DFT results

When the etch step (*O)SiF3 + HF(g) → *OH + SiF4(g) (HF breaking the last Si-O back bond; once the site has reacted with 2 HF) on amorphous SiO$_2$ slab with an areal density of 4.1 OH per nm² (initial first coordination shell of one Si: F at 1.56, 1.57, 1.57 Å and O at 1.60 Å, in-plane cell area 1.45 nm²) is calculated with HSE06-D3(BJ)//r²SCAN+rVV10 (remark: not checked against measurements; one patch of a glass that a learned potential made; one site of one small amorphous model; the surface is metastable, as it has a lower form), the adsorption energy before reaction (negative if bound) is -0.58 eV.

When the aqueous cleavage of the B-O bond of B(OH)2-OSi(OH)3 (a cluster model of borosilicate glass) by water (no further explicit waters, etchant at 1 mol/L, direct path with no adduct) is calculated with PBE0-D3(BJ)/SMD//B3LYP-D4 (remark: this method missed its lab check), the Gibbs energy of the reactant complex relative to the separated reactants (25 °C) is 5.2 kJ/mol, the Gibbs energy of the transition state relative to the separated reactants (B-O forms, B-O breaks and H transfer, 25 °C) is 139.7 kJ/mol and the Gibbs energy of the product complex relative to the separated reactants (25 °C) is 3.5 kJ/mol.

We ran ωB97M-V//ωB97X-D3(BJ) on gaseous Co(OAc)3 (name: tris(acetato)cobalt) (remark: not checked against measurements; spin-contaminated) and found that its vertical electron affinity is 1.04 eV.

We ran harmonic transition-state theory on rev-vdW-DF2 on CpRu(CO)2Et* → CpRu(CO)2(CHCH3)* + H* on Ru(0001) with 5.0 C$_2$H$_5$ per nm² preadsorbed (1.59 nm² surface supercell) (remark: this method missed its lab check on clean surfaces' barriers; the layer rearranges into a higher form than its reference, and a lower one may exist; the search may have missed a lower arrangement of the layer; any barrier to entering the layer is left out; may be too fast, as any rise to the separated fragments isn't counted) and found that its log10 of the reaction probability per collision from the gas (300 °C, if the layer doesn't block it) is -2.3.

We ran HISS on the La-C pair (La$_\text{Hf}$–C$_\text{O}$) in baddeleyite-type HfO$_2$ (at the O site with 3 Hf neighbors (average distance 2.08 Å), spin moment 0 μB in the +3 charge state and 1 μB in the +2 charge state) (remark: it has rearranged away from the named sites; the host also self-traps holes; such values missed their lab check) and found that its vertical emission energy if radiative (hole capture at charge +2) is 1.93 eV and its vertical photoionization energy (hole release from charge +3) is 5.01 eV.

When the recoil ejection of SiH2 from the surface of initially bare Si(100), with buckled dimers (p(2×2)), then modified (added HBr: 5.1 per nm²) (kick along the outward normal to the group SiH2 as a whole, which has 2 Si-Si bonds to the surface and whose Si lies 2.05 Å below the highest atom, 1.18 nm² cell at 0 K) is calculated with r²SCAN molecular dynamics (remark: this method missed its lab check on differences between elements' cohesive energies; the threshold for a recoil of one of its atoms alone could be quite different), the threshold recoil energy is 6.02 eV and the ratio of the threshold recoil energy to the frozen-atom removal energy is 1.17.

We ran r²SCAN on polar orthorhombic (Pca21) HfO2 with Sc on 6.25% of the cation sites and P on 6.25% of the cation sites (stress-free, one quasi-random Hf28Sc2P2O64 cell, single domain, axis 1 the long one and 3 along the polarization as counted from fluorite) (remark: not checked against measurements) and found that its piezoelectric constant e33 is -1.38 C/m², its piezoelectric constant e31 is -1.86 C/m², its piezoelectric constant e32 is -1.69 C/m², its piezoelectric constant e15 is -0.49 C/m² and its piezoelectric constant e24 is 0.69 C/m².

When In substituting for Hf in HfZrO$_4$ (Cmmm) is calculated with r²SCAN with HSE06 band edges (remark: this method missed its lab check), the highest stable charge is 1 e.

When an O atom (bonded to 2 In and 1 Ga; to 3 In and 1 Ga without the defect; 3.09 Å from the defect) at an O vacancy (charge +2; the missing O was bonded to 1 In and 2 Ga; nearest metals Ga at 1.8 Å, Ga at 2.3 Å, In at 2.5 Å, In at 3.1 Å and In at 3.4 Å) in amorphous In-Ga-O with In:Ga = 1:1 is calculated with HSE06 on r²SCAN geometries (remark: such values missed their lab check; a learned potential made the glass), the quadrupole coupling C_Q of ¹⁷O is 4.96 MHz.

When a bilayer of WSiGeN4 (N-Si-N-W-N-Ge-N from the bottom) on WSi2N4 in AbBcBbA BcCaCcB stacking (bottom-up stacking notation, uppercase anions, strained into a commensurate 1×1 cell) is calculated with rev-vdW-DF2 (remark: not checked against measurements), the valence band maximum relative to the vacuum above is -5.655 eV and the conduction band minimum relative to the vacuum above is -3.953 eV.

When the etch step (*Si)SiCl3 + *Ge-Cl → *Si-*Ge + SiCl4(g), where the two that stay were already bonded before the step (SiCl4 leaving, with a neighbour's Cl; once the site has reacted with 2 HCl) on Si0.5Ge0.5(100)-(2×1), with one Cl on each dimer atom (at the Si that starts bonded to Cl at 2.04, Cl at 2.04, Cl at 2.04 and Si at 2.38 Å, whose 2.38 Å bond breaks, 1.22 nm² cell) is calculated with HSE06-D3(BJ)//r²SCAN+rVV10 (remark: r2SCAN+rVV10 missed its lab check on barriers; includes the strain of a crowded layer; one random arrangement of the alloy), the activation barrier is 1.42 eV.

We ran HSE06 ΔSCF on r²SCAN geometries on an In atom (neighbours O at 2.04, 2.15, 2.22 and 2.24 Å; H at 1.78 Å; nearest metal Ga at 3.07 Å; 1.78 Å from the defect) at an O vacancy holding one H (charge -1; as H on metal; the missing O was bonded to 2 In and 1 Ga; nearest metals In at 1.9 Å, Ga at 1.9 Å, In at 2.4 Å, Zn at 2.6 Å and Zn at 3.3 Å) in amorphous indium gallium zinc oxide with an atomic ratio of In:Ga:Zn = 2:1:3 (remark: not checked against measurements; a learned potential made the glass; it may ionize in a larger cell; metals trap two of the electrons, and in HSE06 such forms are almost never as stable as charge +1; without the cell's charged background, about 0.2 eV higher per unit of positive charge) and found that its core-level In 3d binding-energy shift (relative to its element's mean in the defect-free film) is -0.43 eV.

When HF-mediated Si–O bond scission in the SiO$_2$ model cluster Si(OH)$_2$F-OSi(OH)$_3$ in water (no further explicit solvent waters, etchant at 1 M, associative alternative path, not the lowest located) is calculated with ωB97M-V/SMD//B3LYP-D4 (remark: this method missed its lab check), the Gibbs energy barrier at 25 °C (largest rise from the reactants or any minimum reached first) is 102.2 kJ/mol.

When the intermediate in aqueous HO$_2$⁻ oxidation of the Si-Si bond in the Si(OH)$_3$-SiH(SiH$_3$)$_2$ silicon cluster model (3 further explicit waters, etchant at 1 mol/L, multistep oxidation; at this point: adduct) is calculated with B3LYP-D4/C-PCM, the Si-Si distance (bond to the leaving group) is 2.381 Å.

We ran r²SCAN on Sb_Si at the coincidence-site-lattice interface between Si-terminated NiSi$_2$(111) and Ti-terminated TiN(111) (solute on an Si site, 1.0 Å from the interface, 0.88 nm²/solute, 7:12 matched surface cells, rotated 10.9°, TiN strained by -2.8%/-2.8%) (remark: not checked against measurements; an idealized interface, with no sites tried inside the TiN) and found that its segregation energy from a substitutional site in bulk NiSi2 (negative if bound) is -0.79 eV.

We ran transition-state theory on r²SCAN+rVV10 on the reaction N-W(NtBu)2(NMe2)* + N2H4 → N-W(NtBu)2(NHNH2)* + HNMe2 (co-reactant's ligand exchange; following N-H* + W(NtBu)2(NMe2)2 → N-W(NtBu)2(NMe2)* + HNMe2; the grafted W is bonded to one NH of the surface) on β-Si$_3$N$_4$(0001) with NH$_2$ at 6.0 × 10¹⁴ cm⁻² and NH at 6.0 × 10¹⁴ cm⁻² (1.50 nm² surface cell) (remark: this method missed its lab check on barriers) and found that its log10 of the rate constant of crossing the barrier in s⁻¹ (from the adsorbed state, 100 °C) is 0.8, its log10 of the rate constant of crossing the barrier in s⁻¹ (from the adsorbed state, 200 °C) is 3.3, its log10 of the rate constant of crossing the barrier in s⁻¹ (from the adsorbed state, 300 °C) is 4.9 and its log10 of the rate constant of crossing the barrier in s⁻¹ (from the adsorbed state, 400 °C) is 6.0.

We ran r²SCAN on a Ga atom (bonded to 4 O; 3.38 Å from the defect) at an O vacancy holding one H (charge -1; as H on metal; the missing O was bonded to 3 Ga; nearest metals Ga at 1.6 Å, Ga at 1.7 Å, Ga at 2.1 Å, Ga at 3.4 Å and Ga at 3.5 Å) in amorphous indium gallium zinc oxide with an atomic ratio of In:Ga:Zn = 1:4:1 (remark: such values missed their lab check; a learned potential made the glass; metals trap two of the electrons, and in HSE06 such forms are almost never as stable as charge +1) and found that its quadrupole coupling C_Q of ⁷¹Ga is -16.2 MHz and its field-gradient asymmetry η is 0.48.

We ran r²SCAN+rVV10 on a gain peak (mostly the umbrella of CH3 bonded to C; the 2nd highest in wavenumber of 3 such) in the infrared difference spectrum (after less before, reacting groups only, field normal to the surface, 20 cm-1 line width) of the step ZnEt2 → ZnEt* + Et* on clean Mo(110) (1.1 nm² supercell) (remark: not checked against measurements; the product may have lower forms) and found that its infrared intensity gained (per cell, as that of one line of the same height) is 1.4 km/mol.

We ran r²SCAN on interstitial Pt in zinc-blende GaAs (F-43m) (in its lowest form at each charge) and found that its lowest principal value of the elastic dipole (positive if it expands the crystal) (charge 0) is 7.8 eV, its middle principal value of the elastic dipole (positive if it expands the crystal) (charge 0) is 7.8 eV and its highest principal value of the elastic dipole (positive if it expands the crystal) (charge 0) is 8.1 eV.

We ran r²SCAN+rVV10 on polar orthorhombic (Pca21) Hf$_{0.5}$Zr$_{0.5}$O$_2$ with Pr on 6.25% of the cation sites and compensating vacancies on 1.56% of the O sites (stress-free, Hf$_{15}$Zr$_{15}$Pr$_2$O$_{63}$ SQS supercell, one configuration) (remark: not checked against measurements) and found that its Hill bulk modulus is 205 GPa and its Hill shear modulus is 103 GPa.

When SiC (P6$_3$mc) (hexagonal wurtzite, tensile loading parallel to [10-10], cell otherwise free to deform) is calculated with GGA-PBEsol, the true tensile stress (at 15% tensile strain) is 51.9 GPa, the true tensile stress (at 17.5% tensile strain) is 54.6 GPa, the true tensile stress (at 18.6% tensile strain) is 54.6 GPa, the true tensile stress (at 20% tensile strain) is 54.4 GPa and the true tensile stress (at 22.5% tensile strain) is 49.5 GPa.

We ran r²SCAN on HSE06 geometries on the H-Ge pair (H$_\text{i}$–Ge$_\text{Y}$) in cubic Y$_2$O$_3$ (Ia-3) (charge +1, spin 1/2, on the Y site with 6 O at a mean 2.28 Å, about C1 symmetry, nucleus: O with 3 Y at 2.23 to 2.25 Å, 2.59 Å from the atom with the most spin) (remark: this charge is never the stable one) and found that its quadrupole coupling eQVzz/h of ¹⁷O is -1.39 MHz and its net spin on the atom (in its Voronoi cell) is 0.083 electrons.

We ran ωB97M-V/SMD//B3LYP-D4 on wet-chemical oxidation of the Si-Si bond in the silicon model cluster Si(OH)$_3$-Si(OH)$_3$ by aqueous HO$_2$⁻ (microsolvated by 3 additional H2O, c(etchant) = 1 mol/L, oxidation in multiple steps) (remark: this method missed its lab check; the change with temperature is unreliable) and found that its Gibbs energy barrier at 80 °C (largest rise from the reactants or any minimum reached first) is 24.7 kJ/mol and its log10 of the Eyring rate per bond in s⁻¹ (80 °C, 1 mol/L of etchant) is 9.2.

We ran optB88-vdW//rev-vdW-DF2 on the surface reaction Hacac(ads) → acac(ads) + H(ads) on Ir(100) (Hacac: acetylacetone (enol), acac: acetylacetonate) (remark: not checked against measurements) and found that its reaction energy (each species adsorbed separately) is -0.12 eV.